Simulation summary

the Bethe-Salpeter equation (on r2SCAN's bands, from HSE06's gap) gives YSc(BO3)2 in R-3 (gap: HSE06) an optical gap (first bright exciton, based on the HSE06 fundamental gap) of 5.41 eV.